DFT results

Calculations on the (110) face of MoCr (Pm-3m) (d_slab = 6.3 Å) with MS-PBEl yield a density of states within about 0.2 eV of the Fermi level of 1.138 states/eV per atom.
Calculations on the (110) face of VIr8 (I4/mmm) (d_slab = 11.4 Å) with hybrid DFT (HSE06) yield a density of states within about 0.2 eV of the Fermi level of 0.835 states/eV per atom.
Calculations on the (010) surface of IrNi5 (Cm) (6.4 Å film) with DFT (r2SCAN) yield a density of states within about 0.2 eV of the Fermi level of 0.989 states/eV per atom, a spin polarisation near the Fermi level of -69.60 % and a largest spin moment on one atom of 0.965 μB.
With DFT (LDA), we obtain for HfZr2STe5 (Cm) a density of states within about 0.2 eV of the Fermi level of 0.248 states/eV per atom.
Calculations on a film with its surfaces parallel to the (001) planes of Y2NiSi2 (around 9 Å in thickness, indices relative to the ordered structure's axes, outermost Y exchanged for La) with MS0 yield a density of states within about 0.2 eV of the Fermi level of 0.522 states/eV per atom.
With DFT-PBEsol, we obtain for the (10-10) face of ThNiAl (P-62m) (d_slab = 18.0 Å) a density of states within about 0.2 eV of the Fermi level of 0.613 states/eV per atom.
With DFT (r2SCAN), we obtain for the (110) face of BaSr4Ca (P4/mmm) (d_slab = 6.7 Å) (remark: doubtful: the cells may differ in a second way, such as a distortion that only some of them made, so their differences needn't come from the stated change) a density of states within about 0.2 eV of the Fermi level of 1.403 states/eV per atom.
Calculations on MgTi2Pt2 (P4/mbm) with r2SCAN+SOC yield a density of states within about 0.2 eV of the Fermi level of 0.502 states/eV per atom.